- Hf2SbTe2 [P21/m]: r²SCAN+rVV10 computed band gap with spin-orbit coupling 0.00 eV